First-principles data

Formula; Case; Theory; Remark; Result
amorphous TiO2 with 4.1 OH/nm²; reaction OH* + BuPO3H2 → O2P(OH)Bu* + H2O (BuPO3H2 = butylphosphonic acid), 1.46 nm² supercell, gas pressure 10 Pa; transition-state theory on HSE06-D3(BJ)//r²SCAN+rVV10; "r2SCAN+rVV10 missed its lab check on sticking probabilities; an upper limit; no saddle was found; one patch of a glass that a learned potential made; other bonds change too; the path is probably at a poor site; with estimated vibrations"; "log10(net TOF / s⁻¹) at 150 °C, without competing reactions 4.3; log10(net TOF / s⁻¹) at 250 °C, without competing reactions 4.3; log10(net TOF / s⁻¹) at 350 °C, without competing reactions 4.3; log10(net TOF / s⁻¹) at 450 °C, without competing reactions 4.2"
Cu (111), bare; reaction MoCl5 → MoCl4* + Cl*, 0.88 nm² supercell, gas pressure 10 Pa; transition-state theory on r²SCAN+rVV10; "this method missed its lab check on sticking probabilities; the product can fall back, so it assumes a further step that takes 1 s"; "log10(net TOF / s⁻¹) at 150 °C, without competing reactions 3.6; log10(net TOF / s⁻¹) at 250 °C, without competing reactions 3.0; log10(net TOF / s⁻¹) at 350 °C, without competing reactions 2.5; log10(net TOF / s⁻¹) at 450 °C, without competing reactions 2.1"
amorphous Si2N2O with 1.7 NH2, 3.4 OH and 3.4 NH per nm²; reaction O-H* + Hf(NEtMe)4 → O-Hf(NEtMe)3* + HNEtMe (Hf(NEtMe)4 = tetrakis(ethylmethylamido)hafnium), 1.18 nm² cell, gas at 10 Pa; transition-state theory on r²SCAN+rVV10; "this method missed its lab check on sticking probabilities; an upper limit; crowded by its periodic images; its edge-sharing tetrahedra may be unusually reactive; no saddle was found; one patch of a glass that a learned potential made; the slab has a lower form"; "log10(net TOF / s⁻¹) at 150 °C, without competing reactions 4.1; log10(net TOF / s⁻¹) at 250 °C, without competing reactions 4.1; log10(net TOF / s⁻¹) at 350 °C, without competing reactions 4.0; log10(net TOF / s⁻¹) at 450 °C, without competing reactions 4.0"
amorphous SiO2 with 4.1 OH/nm²; reaction O-H* + SiH3(NiPr2) → O-SiH3* + HNiPr2 (SiH3(NiPr2) = (diisopropylamino)silane), 1.45 nm² supercell, gas pressure 10 Pa; transition-state theory on optB88-vdW//r²SCAN+rVV10; "r2SCAN+rVV10 missed its lab check on sticking probabilities; one patch of a glass that a learned potential made; the reference surface relaxed to a lower form; the slab has a lower form"; "log10(net TOF / s⁻¹) at 150 °C, without competing reactions 4.3; log10(net TOF / s⁻¹) at 250 °C, without competing reactions 4.3; log10(net TOF / s⁻¹) at 350 °C, without competing reactions 4.1; log10(net TOF / s⁻¹) at 450 °C, without competing reactions 3.6"
W (110), bare; "reaction Hf(OiPr)4 → Hf(OiPr)3* + OiPr* (Hf(OiPr)4 = tetraisopropoxohafnium) at a full inhibitor layer of (dimethylamino)trimethylsilane (bound by SiMe3(NMe2) → SiC5H14N* + ½ H2; 2.0 per nm²), 1.48 nm² supercell, gas pressure 10 Pa"; transition-state theory on r²SCAN+rVV10; "not checked against measurements; a product has no bond to the surface, and might desorb; the inhibitors move aside, over an unknown barrier; the product can fall back, so it assumes a further step that takes 1 s; with estimated vibrations"; "log10(net TOF / s⁻¹) at 150 °C, without competing reactions -32.3; log10(net TOF / s⁻¹) at 250 °C, without competing reactions -29.7; log10(net TOF / s⁻¹) at 350 °C, without competing reactions -27.9"
bare Mo(110); "reaction [C4H9S]* + InMe3 → Me* + [C4H9S]InMe2 (InMe3 = trimethylindium) at a full inhibitor layer of butanethiol (bound by BuSH → C4H9S* + ½ H2; 5.9 per nm²), 1.54 nm² cell, gas at 10 Pa"; transition-state theory on rev-vdW-DF2//r²SCAN+rVV10; "not checked against measurements; from a constrained structure, not a true saddle; other bonds change too; the top may be a constrained point on the way into the layer; with estimated vibrations"; "log10(net TOF / s⁻¹) at 150 °C, without competing reactions -34.2; log10(net TOF / s⁻¹) at 250 °C, without competing reactions -27.8; log10(net TOF / s⁻¹) at 350 °C, without competing reactions -23.3"
bare Ru(0001); "reaction [C5H14NSi]* + AlCl3 → Cl* + [C5H14NSi]AlCl2* at a full inhibitor layer of (dimethylamino)trimethylsilane (bound by SiMe3(NMe2) → SiC5H14N* + ½ H2; 1.9 per nm²), 1.57 nm² cell, gas at 10 Pa"; transition-state theory on r²SCAN+rVV10; "not checked against measurements; from a constrained structure, not a true saddle; other bonds change too; with estimated vibrations"; "log10(net TOF / s⁻¹) at 150 °C, without competing reactions -8.6; log10(net TOF / s⁻¹) at 250 °C, without competing reactions -4.5; log10(net TOF / s⁻¹) at 350 °C, without competing reactions -2.9"
Cu2O(100) with 5.6 bridging OH/nm² (model of native copper oxide); "reaction O-H* + Ru(tmm)(CO)3 → O-Ru(CO)3(tmm·H)* (Ru(tmm)(CO)3 = tricarbonyl(trimethylenemethane)ruthenium) at a full inhibitor layer of acetic acid (bound by AcOH + OH* → C2H3O2* + H2O; 5.6 per nm²), less one molecule per cell,, 1.43 nm² supercell, gas pressure 10 Pa"; transition-state theory on rev-vdW-DF2//r²SCAN+rVV10; "not checked against measurements; other bonds change too; the product can fall back, so it assumes a further step that takes 1 s; with estimated vibrations"; "log10(net TOF / s⁻¹) at 150 °C, without competing reactions -27.1; log10(net TOF / s⁻¹) at 250 °C, without competing reactions -24.6; log10(net TOF / s⁻¹) at 350 °C, without competing reactions -22.8"
bare TiN(100) slab; "reaction [C2H5O]* + HfCl4 → Cl* + [C2H5O]HfCl3 at a full inhibitor layer of ethanol (bound by EtOH → C2H5O* + ½ H2; 6.7 per nm²), less one molecule per cell,, 1.78 nm² supercell, gas pressure 10 Pa"; transition-state theory on optB88-vdW//r²SCAN+rVV10; "not checked against measurements; from a constrained structure, not a true saddle; in the adsorbed product the ligand only bridges to the surface; the constraint may raise the top; the products lie above the transition state; with estimated vibrations"; "log10(net TOF / s⁻¹) at 150 °C, without competing reactions 0.8; log10(net TOF / s⁻¹) at 250 °C, without competing reactions 0.7; log10(net TOF / s⁻¹) at 350 °C, without competing reactions 0.6"
a-WO3 with 4.1 OH/nm² (W native oxide model); "reaction [C4H12NSi]H* + HfCl4 → [C4H12NSi]HfCl3* + HCl at a full inhibitor layer of bis(dimethylamino)dimethylsilane (bound by SiMe2(NMe2)2 + 2 H* → SiC4H13N* + C2H7N; 2.0 per nm²), 1.46 nm² supercell, gas pressure 10 Pa"; transition-state theory on rev-vdW-DF2//r²SCAN+rVV10; "not checked against measurements; a product has no bond to the surface, and might desorb; from a constrained structure, not a true saddle; one patch of a glass that a learned potential made; other bonds change too; the products lie above the transition state; the reference layer relaxed to a lower form; with estimated vibrations"; "log10(net TOF / s⁻¹) at 150 °C, without competing reactions -2.1; log10(net TOF / s⁻¹) at 250 °C, without competing reactions -1.3; log10(net TOF / s⁻¹) at 350 °C, without competing reactions -0.8"
hydroxylated ZrO2(-111) in the monoclinic phase, with 4.5 bridging OH/nm²; reaction O-H* + MoO2Cl2 → O-MoOCl2(OH)*, 1.33 nm² supercell, gas pressure 10 Pa; transition-state theory on r²SCAN+rVV10; "this method missed its lab check on sticking probabilities; includes a rearrangement of the surface; the product can fall back, so it assumes a further step that takes 1 s; with estimated vibrations"; "log10(net TOF / s⁻¹) at 150 °C, without competing reactions -1.6; log10(net TOF / s⁻¹) at 250 °C, without competing reactions -1.1; log10(net TOF / s⁻¹) at 350 °C, without competing reactions -1.1; log10(net TOF / s⁻¹) at 450 °C, without competing reactions -1.1"
amorphous Si3N4 with 4.3×10¹⁴ cm⁻² NH2 and 4.3×10¹⁴ cm⁻² NH; "reaction [C2HN3]H* + RuO4 → [C2HN3]ORuO2(OH)* at a full inhibitor layer of 1,2,4-triazole (bound by triazole + NH2* → C2H2N3* + NH3; 3.4 per nm²), less one molecule per cell,, 1.16 nm² supercell, gas pressure 10 Pa"; transition-state theory on rev-vdW-DF2//r²SCAN+rVV10; "not checked against measurements; its edge-sharing tetrahedra may be unusually reactive; one patch of a glass that a learned potential made; the slab has a lower form; with estimated vibrations"; "log10(net TOF / s⁻¹) at 150 °C, without competing reactions -6.7; log10(net TOF / s⁻¹) at 250 °C, without competing reactions -5.3; log10(net TOF / s⁻¹) at 350 °C, without competing reactions -4.4"
amorphous HfO2 with 6.7 OH per nm²; "reaction C6H9* + H* → BuCCH at a full inhibitor layer of 1-hexyne (bound by BuCCH + OH* → C6H9* + H2O; 5.0 per nm²), 1.19 nm² cell"; transition-state theory on rev-vdW-DF2//r²SCAN+rVV10; "r2SCAN+rVV10 missed its lab check on layers' densities and losses; one patch of a glass that a learned potential made; the loss may only thin the layer; the reference surface relaxed to a lower form"; "log10(net TOF / s⁻¹) at 150 °C, without competing reactions 7.6; log10(net TOF / s⁻¹) at 250 °C, without competing reactions 8.8; log10(net TOF / s⁻¹) at 350 °C, without competing reactions 9.5; log10(net TOF / s⁻¹) at 450 °C, without competing reactions 10.1"
a-MoO3 with 4.1 OH/nm² (Mo native oxide model); reaction O-H* + MoOCl4 → O-MoCl4(OH)*, 1.46 nm² supercell, gas pressure 10 Pa; transition-state theory on rev-vdW-DF2//r²SCAN+rVV10; "this method missed its lab check on sticking probabilities; an upper limit; from a constrained structure, not a true saddle; one patch of a glass that a learned potential made; the product can fall back, so it assumes a further step that takes 1 s; with estimated vibrations"; "log10(net TOF / s⁻¹) at 150 °C, without competing reactions -15.1; log10(net TOF / s⁻¹) at 250 °C, without competing reactions -14.8; log10(net TOF / s⁻¹) at 350 °C, without competing reactions -14.6; log10(net TOF / s⁻¹) at 450 °C, without competing reactions -14.5"
amorphous Ta2O5 with 4.7 OH/nm²; "reaction C5H13O2Si* + H* → C3H8 + C2H6O2Si* at a full inhibitor layer of trimethoxy(propyl)silane (bound by Si(nPr)(OMe)3 + H* → SiC5H13O2* + CH4O; 1.6 per nm²), supercell area of 1.27 nm²"; transition-state theory on optB88-vdW//r²SCAN+rVV10; "r2SCAN+rVV10 missed its lab check on layers' densities and losses; one patch of a glass that a learned potential made; the loss may only thin the layer; the slab has a lower form; with estimated vibrations"; "log10(net TOF / s⁻¹) at 150 °C, without competing reactions -7.4; log10(net TOF / s⁻¹) at 250 °C, without competing reactions -3.4; log10(net TOF / s⁻¹) at 350 °C, without competing reactions -0.8; log10(net TOF / s⁻¹) at 450 °C, without competing reactions 1.2"
clean TiSi2(001) with the C54 structure; "reaction BuPO3H2 → O2P(OH)Bu* + H* (by O-H scission; BuPO3H2 = butylphosphonic acid), 1.57 nm² supercell, gas pressure 10 Pa"; transition-state theory on r²SCAN+rVV10; "this method missed its lab check on sticking probabilities; assumes that the H is carried off; other bonds change too; the slab has a lower form"; "log10(net TOF / s⁻¹) at 150 °C, without competing reactions 4.3; log10(net TOF / s⁻¹) at 250 °C, without competing reactions 4.3; log10(net TOF / s⁻¹) at 350 °C, without competing reactions 4.3; log10(net TOF / s⁻¹) at 450 °C, without competing reactions 4.2"
Si(110), with one H on each top Si atom; "reaction SiH3Me → SiH2Me* + H* (opening one of the surface's Si-Si bonds; SiH3Me = methylsilane), 1.25 nm² cell, gas at 10 Pa"; transition-state theory on optB88-vdW//r²SCAN+rVV10; "r2SCAN+rVV10 missed its lab check on sticking probabilities; the product can fall back, so it assumes a further step that takes 1 s; with estimated vibrations"; "log10(net TOF / s⁻¹) at 150 °C, without competing reactions -26.7; log10(net TOF / s⁻¹) at 250 °C, without competing reactions -21.4; log10(net TOF / s⁻¹) at 350 °C, without competing reactions -18.8; log10(net TOF / s⁻¹) at 450 °C, without competing reactions -17.9"
amorphous Al2O3 with 7.2 OH per nm²; "reaction O-H* + Hf(NMe2)4 → O-Hf(NMe2)3* + HNMe2 (Hf(NMe2)4 = tetrakis(dimethylamido)hafnium) at a full inhibitor layer of bis(dimethylamino)dimethylsilane (bound by SiMe2(NMe2)2 + H* → SiC4H12N* + C2H7N; 1.8 per nm²), less one molecule per cell,, 1.11 nm² cell, gas at 10 Pa"; transition-state theory on HSE06-D3(BJ)//r²SCAN+rVV10; "not checked against measurements; crowded by its periodic images; one patch of a glass that a learned potential made; other bonds change too; the slab has a lower form; with estimated vibrations"; "log10(net TOF / s⁻¹) at 150 °C, without competing reactions 4.1; log10(net TOF / s⁻¹) at 250 °C, without competing reactions 4.1; log10(net TOF / s⁻¹) at 350 °C, without competing reactions 4.0"
disordered RuO2 layer on Ru(0001), with 3.8 OH per nm² (a model of ruthenium's native oxide); reaction pyridine → C5H4N* + H* (by C-H scission), 1.57 nm² cell, gas at 10 Pa; transition-state theory on rev-vdW-DF2//r²SCAN+rVV10; "this method missed its lab check on sticking probabilities; includes a rearrangement of the surface; its electronic state is in doubt; one patch of a glass that a learned potential made; the product can fall back, so it assumes a further step that takes 1 s; with estimated vibrations"; "log10(net TOF / s⁻¹) at 150 °C, without competing reactions -13.4; log10(net TOF / s⁻¹) at 250 °C, without competing reactions -12.1; log10(net TOF / s⁻¹) at 350 °C, without competing reactions -12.3; log10(net TOF / s⁻¹) at 450 °C, without competing reactions -12.5"
Co (0001), bare; "reaction [C6H17N2Si]* + CoCp2 → C5H5* + [C6H17N2Si]Co(C5H5)* (CoCp2 = bis(cyclopentadienyl)cobalt) at a full inhibitor layer of bis(dimethylamino)dimethylsilane (bound by SiMe2(NMe2)2 → SiC6H17N2* + ½ H2; 0.7 per nm²), 1.47 nm² supercell, gas pressure 10 Pa"; transition-state theory on r²SCAN+rVV10; "not checked against measurements; the product can fall back, so it assumes a further step that takes 1 s; with estimated vibrations"; "log10(net TOF / s⁻¹) at 150 °C, without competing reactions -5.3; log10(net TOF / s⁻¹) at 250 °C, without competing reactions -6.8; log10(net TOF / s⁻¹) at 350 °C, without competing reactions -7.8"